First-principles data

When Sr2Pt4AgSb3 (P-4m2) (-4.5% uniaxial strain along [001]) is calculated with rVV10, the DOS within ~0.2 eV of E<sub>F</sub> is 0.387 states/eV per atom.
We ran BEEF-vdW on MnMoCo<sub>6</sub>Ga<sub>4</sub> (I4/mmm, No. 139) (remark: doubtful: it includes the strain energy of another functional's geometry) and found that its formation energy is -0.14 eV/atom.
We ran r²SCAN+D3(BJ)-ATM+SOC on ordered Si<sub>1.5</sub>Sn<sub>0.5</sub>C (P3m1, No. 156) (under biaxial strain of +1.5% in the (0001) plane, other dimensions fixed) and found that its DOS within ~0.4 eV of E<sub>F</sub> is 0.098 states/eV per atom, its E<sub>strain</sub> is 6.584 meV per atom and its average of the two in-plane principal stresses (tension taken as positive) is 4.431 GPa.
We ran PBEsol on ordered Si<sub>0.375</sub>Ge<sub>0.625</sub> (R3m, No. 160) (biaxial ε<sub>∥</sub> = +1.5%, (0001) plane) and found that its E<sub>strain</sub> is 5.330 meV per atom and its average of the two in-plane principal stresses (tension taken as positive) is 2.655 GPa.
We ran PBEsol on La<sub>3</sub>Cu<sub>4</sub>Al<sub>4</sub> (I-43m, No. 217) and found that its reflectivity at 589 nm is 63.09 %, its RI at 589 nm is 3.178, its extinction coefficient at 589 nm is 4.122, its RI at 193 nm is 0.999 and its extinction coefficient at 193 nm is 1.833.
We ran PBEsol on GeSi<sub>5</sub> (P3m1, No. 156) (uniaxially strained by -1.2% along [11-20]) (remark: doubtful: the gap is so narrow that the bands may be crossed or inverted) and found that its calculated direct gap E<sub>g</sub>,dir is 0.720 eV.
We ran PBEsol on Pb2La2ZnW2O12 (R-3) (remark: doubtful) and found that its electron effective mass m* is 2.76 m0.
When Nb2WS2Se4 (P3m1) is calculated with MS2, the calculated E<sub>g</sub> is 0.00 eV.
We ran OFR2 on Ag<sub>7</sub>Ga (Fmmm, No. 69) and found that its calculated E<sub>g</sub> is 0.00 eV.
We ran LDA on Al<sub>5</sub>Ga<sub>3</sub>P<sub>4</sub>As<sub>4</sub> (Cm, No. 8) (remark: doubtful: it includes the strain energy of another functional's geometry) and found that its formation energy is -0.25 eV/atom.
When SnPb14Si (R3m) is calculated with PET-MAD-S 1.6 (machine-learned potential) (remark: without LO-TO splitting), the highest-frequency Γ mode without LO–TO splitting is 265 cm^-1.
We ran PBEsol on HfGeSi<sub>2</sub>O<sub>8</sub> (P3, No. 143) (biaxial ε<sub>∥</sub> = +1.6%, (0001) plane) (remark: doubtful) and found that its directionally averaged hole effective mass (harmonic mean) is 2.352 m0.